Calculated properties

* Ge(111) with a monolayer of H (one on each outermost Ge atom), etch step (*Ge)SiCl3 + HF(g) + H2O(g) → *GeH + H2O(g) + SiCl3F(g) (HF breaking the last Si-Ge back bond, with H2O as the proton's relay), simulation box with 1.25 nm² in-plane area: transition-state theory on HSE06-D3(BJ)//r2SCAN+rVV10 (remark: r2SCAN+rVV10 missed its lab check on barriers) log10 of the rate constant of crossing the barrier in s⁻¹ (from the adsorbed state, 25 °C) -20.0, log10 of the rate constant of crossing the barrier in s⁻¹ (from the adsorbed state, 250 °C) -7.1, log10 of the rate constant of crossing the barrier in s⁻¹ (from the adsorbed state, 600 °C) -0.4
* perovskite polymorph of PbZrO3, fully relaxed, R3c, pseudocubic setting, a ≤ b ≤ c: DFT (LDA) (remark: the same calculation in r2SCAN+rVV10 missed its lab check; the cell is polar, so this may be a frozen ferroelectric's response) soft-mode share of the ionic permittivity along b 0.18, soft-mode share of the ionic permittivity along c 0.18
* SiH3N(CH3)2* → SiH2N(CH3)2* + H* on tetragonal WSi2(112), Si-terminated, 9.6 CO nm⁻² precoverage, slab area 1.24 × 10⁻¹⁴ cm² per cell: optB88-vdW//rev-vdW-DF2 (remark: the same calculation in rev-vdW-DF2 missed its lab check on clean surfaces' barriers; the layer has a lower arrangement that the search missed; the barrier may be far too high, as the path may not begin at the reactant's lowest pose; the saddle has no imaginary mode on a rigid slab; the surface itself rearranges; counts from the reactant's rearranged layer; the search may have missed a lower arrangement of the layer; may include a further rebuilding of the surface; the layer is metastable) energy of the transition state less that on the clean surface, both relative to the gas 1.00 eV
* (111) face of bare nickel, ordered monolayer of the thiol C11H24OS (R-SH → RS* + ½ H2, R = 11-hydroxyundecyl), 5.5 molecules/nm², 2 per cell: rev-vdW-DF2 (remark: not checked against measurements; uncertain by about 0.2 μB) change in the ferromagnetic slab's spin moment on coating -0.3 μB per molecule
* single Sn adatom on Si(100)-(2×1):Cl (1 Cl per Si dimer atom): DFT-PBEsol (remark: the same calculation in r2SCAN+rVV10 missed its lab check on metal adatoms; the adatom is metastable, as it's lower once it enters or rearranges the surface) adsorption energy from the free atom (negative if bound) -1.906 eV
* amorphous Ga-Zn oxide (Ga:Zn = 1:2), H atom (neighbours Zn at 1.58 Å (which has 3 O), Zn at 1.75 Å (3 O); nearest O at 2.56 and 2.75 Å) at interstitial H (charge -1; as H on metal; nearest metals Zn at 1.6 Å, Zn at 1.8 Å, Ga at 3.2 Å, Ga at 3.4 Å and Zn at 3.5 Å): DFT (r2SCAN) (remark: such values missed their lab check, which had only other elements; a learned potential made the glass; usually not the lowest form at this charge; includes a lasting rearrangement of the glass) quadrupole coupling C_Q of ²H 0.072 MHz, field-gradient asymmetry η 0.31
* reaction Rh(acac)3* → Rh(acac)2* + acac* on Al/Rh-terminated RhAl(110), acac: acetylacetonate: rev-vdW-DF2 (remark: this method missed its lab check; the barrier may be far too high, as the path may not begin at the reactant's lowest pose; DFT didn't follow the whole path) activation barrier from the adsorbed reactant 1.12 eV
* cubic BN (space group F-43m, #216), N knock-on, E_PKA = 35.7 eV, one run, T = 0 K, 184 atoms, CN = 4 (B), initial velocity along [-0.2 -1 -0.57], 29° off the PKA→bonded neighbor vector, impact parameter b = 0.8 Å to B 1.4 Å ahead: r2SCAN molecular dynamics distance of the struck atom from its site (at 26.31 fs) 2.40 Å, distance of the struck atom from its site (at 39.61 fs) 2.49 Å, distance of the struck atom from its site (at 59.68 fs) 2.03 Å, distance of the struck atom from its site (at 88.36 fs) 2.14 Å, distance of the struck atom from its site (at 130.5 fs) 2.17 Å
* clean (0001) surface of ruthenium, C atom (bonded to H and 2 C, and to Ru of the surface; one of 4 alike) of intact adsorbed CpH, at a coverage of 0.99/nm²: r2SCAN ΔSCF on r2SCAN+rVV10 geometries (remark: its lab check passed, but had no case like this) core-level C 1s binding energy (from the Fermi level, calibrated to one measured line) 283.99 eV
* α-cristobalite SiO2(101) surface with 4.9 single silanol groups per nm², band of the antisymmetric C-H stretch of CH3 bonded to N (2 modes per cell) at the reacting site after the step O-HfCl3* + Me2NNH2 → O-HfCl2(NHNMe2)* + HCl (earlier: HfCl4 binds at O-H and loses Cl as HCl), computational cell 1.6 nm² in area: DFT-PBEsol (remark: the product may have lower forms) mean length of the stretching bonds 1.100 Å
* CuAu-I ordered In0.5Ga0.5As (space group P-4m2, #115), pair made of Sn on the In site and C on the As site (SnIn–CAs), In and Ga in alternate (001) planes (the real alloy is mostly random), charge 0, atom: C with 2 Ga at 2.07 Å, 1 Sn at 2.21 Å and 1 In at 2.29 Å, part of the defect: r2SCAN ΔSCF (remark: such values missed their lab check; one k-point can split like atoms by about 0.3 eV) core-level C 1s binding-energy shift (relative to C on As's site at charge -1) 0.62 eV, initial-state part of the C 1s shift (relative to C on As's site at charge -1) 0.63 eV, final-state (screening) part of the C 1s shift (relative to C on As's site at charge -1) -0.01 eV
* perovskite cell of 8 SrTiO3 units with 4 of its strontium atoms replaced by barium, one quasi-random cell, (110) film at 0% biaxial strain, space group Cc, pseudocubic axes a ≤ b: PBEsol on r2SCAN+rVV10 geometries (remark: not checked against measurements; for one orientation of the dopants) mean Born effective charge of Ti along a 6.66 e, mean Born effective charge of Ti along b 6.66 e, mean Born effective charge of Ti along c 6.66 e, mean Born effective charge of O along a -3.11 e, mean Born effective charge of O along b -3.11 e, mean Born effective charge of O along c -3.11 e